Computed values

According to ωB97M-V//ωB97X-D3(BJ), the gas-phase dissociative ionization e⁻ + SnMe3(OMe) → SnMe3⁺ + OCH3 + 2 e⁻ (remark: not checked against measurements) has a thermochemical threshold at 0 K of 9.77 eV.
At the B2GP-PLYP-D3(BJ)//ωB97X-D3(BJ) level, the gas-phase ion-pair formation e⁻ + Rh(allyl)(CO)3 → Rh(allyl)(CO)2⁻ + CO⁺ + e⁻ (remark: not checked against measurements) shows a thermochemical threshold at 0 K of 14.19 eV.
According to PBE0-D3(BJ)//ωB97X-D3(BJ), O⁻ production by DEA to gas-phase CuO2 with CuO as the neutral fragment (remark: not checked against measurements; the double hybrid and the other functionals disagree; a ground state's spin is unsure) has a thermochemical threshold at 0 K of 1.36 eV.
At the B2GP-PLYP-D3(BJ)//ωB97X-D3(BJ) level, the gas-phase dissociative electron attachment e⁻ + CuH(vtms) → Cu(vtms) + H⁻ (vtms: vinyltrimethylsilane) (remark: not checked against measurements) shows a thermochemical threshold at 0 K of 3.05 eV.
At the B2GP-PLYP-D3(BJ)//ωB97X-D3(BJ) level, the gas-phase dissociative electron attachment e⁻ + SnCl4(NHMe2) → SnCl4⁻ + HNMe2 (remark: not checked against measurements) shows a thermochemical threshold at 0 K of -1.57 eV.
According to r²SCAN-D4//ωB97X-D3(BJ), the gas-phase dissociative ionization e⁻ + SiH2(NsBu2) → SiH2⁺ + NsBu2 + 2 e⁻ (remark: not checked against measurements) has a thermochemical threshold at 0 K of 11.84 eV.
According to ωB97M-V//ωB97X-D3(BJ), the reaction HfCl(NH3)(g) + e⁻ → HfCl⁻(g) + NH3⁺(g) + e⁻ (remark: not checked against measurements) has a thermochemical threshold at 0 K of 10.85 eV.
According to r²SCAN-D4//ωB97X-D3(BJ), the gas-phase electron-impact dissociative ionization MoO2I2 + e⁻ → O⁺ + MoOI2 + 2e⁻ (remark: not checked against measurements) has a thermochemical threshold at 0 K of 20.02 eV.
At the PBE0-D3(BJ)//ωB97X-D3(BJ) level, the gas-phase dissociative ionization e⁻ + Ir(acac)(cod) → Ir(acac) + cod⁺ + 2 e⁻ (acac: acetylacetonato, cod: 1,5-cyclooctadiene) (remark: not checked against measurements) shows a thermochemical threshold at 0 K of 13.55 eV.
At the ωB97M-V//ωB97X-D3(BJ) level, the gas-phase dissociative ionization e⁻ + dmap → (CH3)2NCH2CHO⁺ + CH3 + 2 e⁻ (parent molecule: 1-dimethylamino-2-propoxyl radical) (remark: not checked against measurements) shows a thermochemical threshold at 0 K of 8.30 eV.
At the r²SCAN-D4//ωB97X-D3(BJ) level, the gas-phase dissociative ionization e⁻ + InMe2(NEtMe) → InMe(NEtMe)⁺ + CH3 + 2 e⁻ (remark: not checked against measurements) shows a thermochemical threshold at 0 K of 8.36 eV.
According to CCSD(T)//ωB97X-D3(BJ), the electron-induced heterolytic cleavage Hf(O)H2 → Hf(O)H⁺ + H⁻ with isomerization of the cation in the gas phase (remark: not checked against measurements) has a thermochemical threshold at 0 K of 9.72 eV.